Simulation summary

At the MACE-MPA-0 (machine-learned potential) level, Pt substituting for Co in IrRhCoCu (space group P3m1) (1 in 9) shows a ΔE_sub of 0.03 eV. At the PET-MAD-S 1.6 (machine-learned potential) level, the (11-20) surface of CaPtAs (space group P-6m2) (8.4 Å film) shows a γ_surf of 1.06 J/m2.